Calculated properties

compound & space group & case & theory & remark & result & experiment \\
\hline
SrCu2SiS4 & I-42m & +2.4% biaxial strain in the (001) plane & DFT (PBEsol) & doubtful & ⟨ε∞⟩ 7.570; isotropically averaged refractive index n(λ → ∞) 2.751 & - \\
In2O3 & C2/m & - & r²SCAN+D3(BJ) & - & ⟨ε∞⟩ 4.853; isotropically averaged refractive index n(λ → ∞) 2.203 & In2O3 (Ia-3): electronic permittivity = 4.08 (single crystal), refractive index = 2.043 (single crystal, at 800 nm) \\
CoNbSi & F-43m & +1.5% strain applied along the [111] axis & DFT (PBEsol) & doubtful & ⟨ε∞⟩ 22.63; lattice thermal conductivity at 300 K, averaged over x, y and z 36.27 W/m-K; in-plane (⊥ c) lattice thermal conductivity at 300 K 36.64 W/m-K; c-axis lattice thermal conductivity at 300 K 35.54 W/m-K; direction-averaged lattice contribution to the thermal conductivity at 300 K with every element isotopically pure 36.48 W/m-K; isotropically averaged refractive index n(λ → ∞) 4.757 & - \\
ordered Hf0.5Ti1.5SiC3 & P3m1 & - & r2SCAN meta-GGA & doubtful & ⟨ε∞⟩ 13.59; isotropically averaged refractive index n(λ → ∞) 3.686 & - \\
ordered Cs1.5Rb0.5PdTe2 & C2 & pressurized to 4 GPa & DFT (PBEsol) & doubtful & ⟨ε∞⟩ 8.249; isotropically averaged refractive index n(λ → ∞) 2.872 & - \\
ClCoO6Sr & P312 & - & DFT (PBEsol) & doubtful & ⟨ε∞⟩ 6.795; isotropically averaged refractive index n(λ → ∞) 2.607 & - \\
Al2In3NP4 & Imm2 & - & DFT (PBEsol) & doubtful & ⟨ε∞⟩ 10.31; lattice thermal conductivity at 300 K, averaged over x, y and z 15.21 W/m-K; direction-averaged lattice contribution to the thermal conductivity at 300 K with every element isotopically pure 15.24 W/m-K; isotropically averaged refractive index n(λ → ∞) 3.211 & - \\
GaO3Sn & P-31m & - & HLE16 & - & ⟨ε∞⟩ 3.562; isotropically averaged refractive index n(λ → ∞) 1.887 & - \\
Ba4FIN2 & R-3m & - & DFT (PBEsol) & doubtful & ⟨ε∞⟩ 5.899; isotropically averaged refractive index n(λ → ∞) 2.429 & - \\
BaSrCa2O8 & C2/m & - & DFT (PBEsol) & - & ⟨ε∞⟩ 3.610; isotropically averaged refractive index n(λ → ∞) 1.900 & - \\
AgAuCa2Se2Te4Y2 & Amm2 & - & r2SCAN meta-GGA & doubtful & ⟨ε∞⟩ 8.798; isotropically averaged refractive index n(λ → ∞) 2.966 & - \\
BiGeO5Sb & Cm & - & r²SCAN+D3(BJ) & - & ⟨ε∞⟩ 4.709; isotropically averaged refractive index n(λ → ∞) 2.170 & - \\